Simulation summary

According to r²SCAN+rVV10, a-Se₄₁As₂₉Ge₁₉Si₁₁ (remark: a learned potential made the glass; this method failed its lab check; its conductivities tend to be low) has a Allen-Feldman thermal conductivity (100 K) of 0.146 W/(m K), a Allen-Feldman thermal conductivity (150 K) of 0.157 W/(m K), a Allen-Feldman thermal conductivity (200 K) of 0.161 W/(m K), a Allen-Feldman thermal conductivity (250 K) of 0.163 W/(m K), a Allen-Feldman thermal conductivity (400 K) of 0.166 W/(m K) and a Allen-Feldman thermal conductivity (500 K) of 0.167 W/(m K).

At the r²SCAN+rVV10 level, a-(PbO)₀.₂₂₈(Bi₂O₃)₀.₀₅₈(Al₂O₃)₀.₁₃(SiO₂)₀.₅₈₅ (remark: a learned potential made the glass; this method failed its lab check; its conductivities tend to be low) shows a Allen-Feldman thermal conductivity (100 K) of 0.313 W/(m K), a Allen-Feldman thermal conductivity (150 K) of 0.427 W/(m K), a Allen-Feldman thermal conductivity (200 K) of 0.507 W/(m K), a Allen-Feldman thermal conductivity (250 K) of 0.566 W/(m K), a Allen-Feldman thermal conductivity (400 K) of 0.668 W/(m K) and a Allen-Feldman thermal conductivity (500 K) of 0.705 W/(m K).

According to r²SCAN+rVV10, a-TiO₂-Bi₂O₃-Ta₂O₅-La₂O₃ (23.3 mol% Bi₂O₃, 18 mol% Ta₂O₅ and 9 mol% La₂O₃, balance TiO₂) (remark: a learned potential made the glass; this method failed its lab check; its conductivities tend to be low) has a Allen-Feldman thermal conductivity (100 K) of 0.341 W/(m K), a Allen-Feldman thermal conductivity (150 K) of 0.477 W/(m K), a Allen-Feldman thermal conductivity (200 K) of 0.578 W/(m K), a Allen-Feldman thermal conductivity (250 K) of 0.651 W/(m K), a Allen-Feldman thermal conductivity (400 K) of 0.769 W/(m K) and a Allen-Feldman thermal conductivity (500 K) of 0.806 W/(m K).

According to r²SCAN+rVV10, a-H₀.₄₂C₀.₂₃N₀.₁₈Si₀.₁₇ (mass density 2.080 g cm⁻³) (remark: a learned potential made the glass; this method failed its lab check; its conductivities tend to be low) has a Allen-Feldman thermal conductivity (100 K) of 0.367 W/(m K), a Allen-Feldman thermal conductivity (150 K) of 0.552 W/(m K), a Allen-Feldman thermal conductivity (200 K) of 0.685 W/(m K), a Allen-Feldman thermal conductivity (250 K) of 0.782 W/(m K), a Allen-Feldman thermal conductivity (400 K) of 0.945 W/(m K) and a Allen-Feldman thermal conductivity (500 K) of 1.00 W/(m K).